First-principles data

CaV4O6 in P21/m by r2SCAN+U => V_zz(Ca) 2.81 ×10²¹ V/m², Ca-site field-gradient asymmetry parameter 0.37, Ca quadrupolar coupling magnitude 2.78 MHz, frequency of the uppermost Ca NQR line 0.586 MHz
Rb₆OSI₂ in Fm3̄m, No. 225 by r2SCAN+rVV10 => V_zz(Rb) -18.1 ×10²¹ V/m², Rb-site field-gradient asymmetry parameter 0.00, Rb quadrupolar coupling magnitude 58.5 MHz, frequency of the uppermost Rb NQR line 29.2 MHz, V_zz(O) 0.00 ×10²¹ V/m², V_zz(S) 0.00 ×10²¹ V/m²
Zr₅Ge₂As in I4/mcm, No. 140 by r²SCAN => V_zz(Ge) 9.02 ×10²¹ V/m², Ge-site field-gradient asymmetry parameter 0.68, Ge quadrupolar coupling magnitude 42.8 MHz, frequency of the uppermost Ge NQR line 6.85 MHz, V_zz(As) 3.94 ×10²¹ V/m², As-site field-gradient asymmetry parameter 0.00
CsRbC2 in Pnma by r²SCAN => V_zz(Cs) -2.85 ×10²¹ V/m², Cs-site field-gradient asymmetry parameter 0.76, Cs quadrupolar coupling magnitude 0.236 MHz, frequency of the uppermost Cs NQR line 0.047 MHz, V_zz(Rb) -3.95 ×10²¹ V/m², Rb-site field-gradient asymmetry parameter 0.75
PaSeSBr in P3m1, No. 156 by r2SCAN+rVV10 => V_zz(Pa) 21.8 ×10²¹ V/m², Pa-site field-gradient asymmetry parameter 0.00, V_zz(Se) 4.25 ×10²¹ V/m², Se-site field-gradient asymmetry parameter 0.00, V_zz(S) -0.91 ×10²¹ V/m², S-site field-gradient asymmetry parameter 0.00
ScFe₂Sr₃O₉ in P3̄m1, No. 164 by r2SCAN+U => V_zz(Fe) 0.58 ×10²¹ V/m², Fe-site field-gradient asymmetry parameter 0.00, V_zz(Sc) -0.46 ×10²¹ V/m², Sc-site field-gradient asymmetry parameter 0.00, Sc quadrupolar coupling magnitude 2.46 MHz, frequency of the uppermost Sc NQR line 0.527 MHz
Cu6TaNbS8 in P-4m2 by r²SCAN => V_zz(Ta) -0.26 ×10²¹ V/m², Ta-site field-gradient asymmetry parameter 0.00, Ta quadrupolar coupling magnitude 20.1 MHz, frequency of the uppermost Ta NQR line 4.31 MHz, V_zz(Nb) 0.102 ×10²¹ V/m², Nb-site field-gradient asymmetry parameter 0.00
CoFeMn₂P₂ in Pmc2₁, No. 26 by r²SCAN => V_zz(Fe) -1.85 ×10²¹ V/m², Fe-site field-gradient asymmetry parameter 0.34, V_zz(Co) 2.03 ×10²¹ V/m², Co-site field-gradient asymmetry parameter 0.01, Co quadrupolar coupling magnitude 20.6 MHz, frequency of the uppermost Co NQR line 4.41 MHz